Simulation summary

an isolated pair of neutral Cl and Mn atoms, lowest electronic state found, classical scattering by the repulsive part of the potential, Cl striking Mn at rest, by laboratory energy / scalar-relativistic r2SCAN (remark: not checked against measurements) / nuclear stopping cross section at 165 eV: 241 eV Å² / nuclear stopping cross section at 494 eV: 429 eV Å² / nuclear stopping cross section at 1645 eV: 723 eV Å² / nuclear stopping cross section at 4936 eV: 1010 eV Å²
two-atom system of uncharged Cl and Zr in free space, lowest electronic state obtained, classical binary collision, repulsive part of the potential only, chlorine on zirconium at rest, incident energy in the lab frame / scalar-relativistic r2SCAN (remark: not checked against measurements) / nuclear stopping cross section at 139 eV: 228 eV Å² / nuclear stopping cross section at 417 eV: 411 eV Å² / nuclear stopping cross section at 1389 eV: 670 eV Å² / nuclear stopping cross section at 4166 eV: 964 eV Å²
two-atom system of uncharged Ti and Ni in free space, lowest electronic state obtained, classical binary collision, repulsive part of the potential only, nickel on titanium at rest, incident energy in the lab frame / scalar-relativistic r2SCAN (remark: not checked against measurements) / nuclear stopping cross section at 223 eV: 328 eV Å² / nuclear stopping cross section at 668 eV: 610 eV Å² / nuclear stopping cross section at 2226 eV: 1110 eV Å² / nuclear stopping cross section at 6679 eV: 1720 eV Å²
an isolated pair of neutral Mg and Ag atoms, lowest electronic state found, classical scattering by the repulsive part of the potential, Mg striking Ag at rest, by laboratory energy / scalar-relativistic r2SCAN (remark: not checked against measurements) / nuclear stopping cross section at 123 eV: 134 eV Å² / nuclear stopping cross section at 368 eV: 240 eV Å² / nuclear stopping cross section at 1225 eV: 393 eV Å² / nuclear stopping cross section at 3676 eV: 563 eV Å²
two-atom system of uncharged F and As in free space, lowest electronic state obtained, classical binary collision, repulsive part of the potential only, arsenic on fluorine at rest, incident energy in the lab frame / scalar-relativistic r2SCAN (remark: not checked against measurements) / nuclear stopping cross section at 494 eV: 408 eV Å² / nuclear stopping cross section at 1483 eV: 744 eV Å² / nuclear stopping cross section at 4944 eV: 1170 eV Å² / nuclear stopping cross section at 14831 eV: 1580 eV Å²
two-atom system of uncharged N and Tl in free space, lowest electronic state obtained, classical binary collision, repulsive part of the potential only, nitrogen on thallium at rest, incident energy in the lab frame / scalar-relativistic r2SCAN (remark: not checked against measurements) / nuclear stopping cross section at 107 eV: 39.2 eV Å² / nuclear stopping cross section at 321 eV: 70.7 eV Å² / nuclear stopping cross section at 1069 eV: 121 eV Å² / nuclear stopping cross section at 3206 eV: 172 eV Å²
two-atom system of uncharged Al and Tl in free space, lowest electronic state obtained, classical binary collision, repulsive part of the potential only, thallium on aluminum at rest, incident energy in the lab frame / scalar-relativistic r2SCAN (remark: not checked against measurements) / nuclear stopping cross section at 857 eV: 730 eV Å² / nuclear stopping cross section at 2572 eV: 1350 eV Å² / nuclear stopping cross section at 8575 eV: 2330 eV Å² / nuclear stopping cross section at 25724 eV: 3490 eV Å²
two-atom system of uncharged Si and In in free space, lowest electronic state obtained, classical binary collision, repulsive part of the potential only, indium on silicon at rest, incident energy in the lab frame / scalar-relativistic r2SCAN (remark: not checked against measurements) / nuclear stopping cross section at 509 eV: 614 eV Å² / nuclear stopping cross section at 1526 eV: 1130 eV Å² / nuclear stopping cross section at 5088 eV: 1940 eV Å² / nuclear stopping cross section at 15265 eV: 2770 eV Å²
two-atom system of uncharged Be and Mo in free space, lowest electronic state obtained, classical binary collision, repulsive part of the potential only, molybdenum on beryllium at rest, incident energy in the lab frame / scalar-relativistic r2SCAN (remark: not checked against measurements) / nuclear stopping cross section at 1165 eV: 404 eV Å² / nuclear stopping cross section at 3494 eV: 658 eV Å² / nuclear stopping cross section at 11647 eV: 972 eV Å² / nuclear stopping cross section at 34940 eV: 1190 eV Å²
two-atom system of uncharged Ga and Sn in free space, lowest electronic state obtained, classical binary collision, repulsive part of the potential only, tin on gallium at rest, incident energy in the lab frame / scalar-relativistic r2SCAN (remark: not checked against measurements) / nuclear stopping cross section at 270 eV: 562 eV Å² / nuclear stopping cross section at 811 eV: 1090 eV Å² / nuclear stopping cross section at 2703 eV: 2010 eV Å² / nuclear stopping cross section at 8108 eV: 3170 eV Å²
two-atom system of uncharged Mo and Pd in free space, lowest electronic state obtained, classical binary collision, repulsive part of the potential only, molybdenum on palladium at rest, incident energy in the lab frame / scalar-relativistic r2SCAN (remark: not checked against measurements) / nuclear stopping cross section at 190 eV: 437 eV Å² / nuclear stopping cross section at 570 eV: 866 eV Å² / nuclear stopping cross section at 1902 eV: 1700 eV Å² / nuclear stopping cross section at 5705 eV: 2760 eV Å²
two-atom system of uncharged Ru and Ag in free space, lowest electronic state obtained, classical binary collision, repulsive part of the potential only, ruthenium on silver at rest, incident energy in the lab frame / scalar-relativistic r2SCAN (remark: not checked against measurements) / nuclear stopping cross section at 194 eV: 472 eV Å² / nuclear stopping cross section at 581 eV: 911 eV Å² / nuclear stopping cross section at 1937 eV: 1760 eV Å² / nuclear stopping cross section at 5811 eV: 2920 eV Å²
two-atom system of uncharged Cr and Xe in free space, lowest electronic state obtained, classical binary collision, repulsive part of the potential only, xenon on chromium at rest, incident energy in the lab frame / scalar-relativistic r2SCAN (remark: not checked against measurements) / nuclear stopping cross section at 353 eV: 684 eV Å² / nuclear stopping cross section at 1058 eV: 1250 eV Å² / nuclear stopping cross section at 3525 eV: 2150 eV Å² / nuclear stopping cross section at 10575 eV: 3360 eV Å²
an isolated pair of neutral Li and Cr atoms, lowest electronic state found, classical scattering by the repulsive part of the potential, Li striking Cr at rest, by laboratory energy / scalar-relativistic r2SCAN (remark: not checked against measurements) / nuclear stopping cross section at 113 eV: 36.2 eV Å² / nuclear stopping cross section at 340 eV: 52.5 eV Å² / nuclear stopping cross section at 1133 eV: 70.0 eV Å² / nuclear stopping cross section at 3400 eV: 76.8 eV Å²
two-atom system of uncharged Sc and Nb in free space, lowest electronic state obtained, classical binary collision, repulsive part of the potential only, scandium on niobium at rest, incident energy in the lab frame / scalar-relativistic r2SCAN (remark: not checked against measurements) / nuclear stopping cross section at 148 eV: 254 eV Å² / nuclear stopping cross section at 445 eV: 476 eV Å² / nuclear stopping cross section at 1484 eV: 853 eV Å² / nuclear stopping cross section at 4452 eV: 1260 eV Å²
two-atom system of uncharged Si and Hg in free space, lowest electronic state obtained, classical binary collision, repulsive part of the potential only, silicon on mercury at rest, incident energy in the lab frame / scalar-relativistic r2SCAN (remark: not checked against measurements) / nuclear stopping cross section at 114 eV: 101 eV Å² / nuclear stopping cross section at 342 eV: 189 eV Å² / nuclear stopping cross section at 1140 eV: 331 eV Å² / nuclear stopping cross section at 3420 eV: 500 eV Å²
an isolated pair of neutral P and Rb atoms, lowest electronic state found, classical scattering by the repulsive part of the potential, Rb striking P at rest, by laboratory energy / scalar-relativistic r2SCAN (remark: not checked against measurements) / nuclear stopping cross section at 376 eV: 588 eV Å² / nuclear stopping cross section at 1128 eV: 1020 eV Å² / nuclear stopping cross section at 3759 eV: 1600 eV Å² / nuclear stopping cross section at 11278 eV: 2260 eV Å²
two-atom system of uncharged B and Fe in free space, lowest electronic state obtained, classical binary collision, repulsive part of the potential only, iron on boron at rest, incident energy in the lab frame / scalar-relativistic r2SCAN (remark: not checked against measurements) / nuclear stopping cross section at 617 eV: 288 eV Å² / nuclear stopping cross section at 1850 eV: 493 eV Å² / nuclear stopping cross section at 6166 eV: 721 eV Å² / nuclear stopping cross section at 18498 eV: 873 eV Å²
two-atom system of uncharged F and Zr in free space, lowest electronic state obtained, classical binary collision, repulsive part of the potential only, zirconium on fluorine at rest, incident energy in the lab frame / scalar-relativistic r2SCAN (remark: not checked against measurements) / nuclear stopping cross section at 580 eV: 447 eV Å² / nuclear stopping cross section at 1741 eV: 824 eV Å² / nuclear stopping cross section at 5802 eV: 1390 eV Å² / nuclear stopping cross section at 17405 eV: 1880 eV Å²
an isolated pair of neutral V and Ru atoms, lowest electronic state found, classical scattering by the repulsive part of the potential, V striking Ru at rest, by laboratory energy / scalar-relativistic r2SCAN (remark: not checked against measurements) / nuclear stopping cross section at 150 eV: 237 eV Å² / nuclear stopping cross section at 451 eV: 469 eV Å² / nuclear stopping cross section at 1504 eV: 902 eV Å² / nuclear stopping cross section at 4512 eV: 1400 eV Å²
two-atom system of uncharged Cs and Tl in free space, lowest electronic state obtained, classical binary collision, repulsive part of the potential only, thallium on cesium at rest, incident energy in the lab frame / scalar-relativistic r2SCAN (remark: not checked against measurements) / nuclear stopping cross section at 254 eV: 768 eV Å² / nuclear stopping cross section at 761 eV: 1480 eV Å² / nuclear stopping cross section at 2538 eV: 2870 eV Å² / nuclear stopping cross section at 7613 eV: 4780 eV Å²
two-atom system of uncharged Rh and Pt in free space, lowest electronic state obtained, classical binary collision, repulsive part of the potential only, rhodium on platinum at rest, incident energy in the lab frame / scalar-relativistic r2SCAN (remark: not checked against measurements) / nuclear stopping cross section at 153 eV: 350 eV Å² / nuclear stopping cross section at 458 eV: 704 eV Å² / nuclear stopping cross section at 1527 eV: 1400 eV Å² / nuclear stopping cross section at 4582 eV: 2390 eV Å²
an isolated pair of neutral Be and I atoms, lowest electronic state found, classical scattering by the repulsive part of the potential, Be striking I at rest, by laboratory energy / scalar-relativistic r2SCAN (remark: not checked against measurements; the basis may hold a barely bound electron too tightly) / nuclear stopping cross section at 3213 eV: 102 eV Å²
two-atom system of uncharged Ge and Rh in free space, lowest electronic state obtained, classical binary collision, repulsive part of the potential only, germanium on rhodium at rest, incident energy in the lab frame / scalar-relativistic r2SCAN (remark: not checked against measurements) / nuclear stopping cross section at 171 eV: 356 eV Å² / nuclear stopping cross section at 512 eV: 690 eV Å² / nuclear stopping cross section at 1706 eV: 1250 eV Å² / nuclear stopping cross section at 5117 eV: 2010 eV Å²
an isolated pair of neutral Y and Os atoms, lowest electronic state found, classical scattering by the repulsive part of the potential, Y striking Os at rest, by laboratory energy / scalar-relativistic r2SCAN (remark: not checked against measurements) / nuclear stopping cross section at 147 eV: 304 eV Å² / nuclear stopping cross section at 440 eV: 618 eV Å² / nuclear stopping cross section at 1467 eV: 1210 eV Å² / nuclear stopping cross section at 4402 eV: 2020 eV Å²
an isolated pair of neutral Zn and La atoms, lowest electronic state found, classical scattering by the repulsive part of the potential, Zn striking La at rest, by laboratory energy / scalar-relativistic r2SCAN (remark: not checked against measurements) / nuclear stopping cross section at 147 eV: 294 eV Å² / nuclear stopping cross section at 441 eV: 550 eV Å² / nuclear stopping cross section at 1471 eV: 1040 eV Å² / nuclear stopping cross section at 4412 eV: 1660 eV Å²
an isolated pair of neutral Br and Rb atoms, lowest electronic state found, classical scattering by the repulsive part of the potential, Rb striking Br at rest, by laboratory energy / scalar-relativistic r2SCAN (remark: not checked against measurements) / nuclear stopping cross section at 207 eV: 510 eV Å² / nuclear stopping cross section at 621 eV: 901 eV Å² / nuclear stopping cross section at 2070 eV: 1550 eV Å² / nuclear stopping cross section at 6209 eV: 2440 eV Å²
two-atom system of uncharged O and Mg in free space, lowest electronic state obtained, classical binary collision, repulsive part of the potential only, magnesium on oxygen at rest, incident energy in the lab frame / scalar-relativistic r2SCAN (remark: not checked against measurements) / nuclear stopping cross section at 252 eV: 224 eV Å² / nuclear stopping cross section at 756 eV: 335 eV Å² / nuclear stopping cross section at 2519 eV: 484 eV Å² / nuclear stopping cross section at 7557 eV: 551 eV Å²
two-atom system of uncharged Br and Cs in free space, lowest electronic state obtained, classical binary collision, repulsive part of the potential only, cesium on bromine at rest, incident energy in the lab frame / scalar-relativistic r2SCAN (remark: not checked against measurements) / nuclear stopping cross section at 266 eV: 715 eV Å² / nuclear stopping cross section at 799 eV: 1290 eV Å² / nuclear stopping cross section at 2663 eV: 2290 eV Å² / nuclear stopping cross section at 7990 eV: 3590 eV Å²
two-atom system of uncharged O and Pd in free space, lowest electronic state obtained, classical binary collision, repulsive part of the potential only, oxygen on palladium at rest, incident energy in the lab frame / scalar-relativistic r2SCAN (remark: not checked against measurements) / nuclear stopping cross section at 115 eV: 68.4 eV Å² / nuclear stopping cross section at 345 eV: 125 eV Å² / nuclear stopping cross section at 1150 eV: 216 eV Å² / nuclear stopping cross section at 3451 eV: 297 eV Å²
two-atom system of uncharged Mn and W in free space, lowest electronic state obtained, classical binary collision, repulsive part of the potential only, tungsten on manganese at rest, incident energy in the lab frame / scalar-relativistic r2SCAN (remark: not checked against measurements) / nuclear stopping cross section at 435 eV: 586 eV Å² / nuclear stopping cross section at 1304 eV: 1180 eV Å² / nuclear stopping cross section at 4346 eV: 2340 eV Å² / nuclear stopping cross section at 13039 eV: 3880 eV Å²
two-atom system of uncharged O and Pt in free space, lowest electronic state obtained, classical binary collision, repulsive part of the potential only, oxygen on platinum at rest, incident energy in the lab frame / scalar-relativistic r2SCAN (remark: not checked against measurements) / nuclear stopping cross section at 108 eV: 43.2 eV Å² / nuclear stopping cross section at 325 eV: 81.4 eV Å² / nuclear stopping cross section at 1082 eV: 145 eV Å² / nuclear stopping cross section at 3246 eV: 212 eV Å²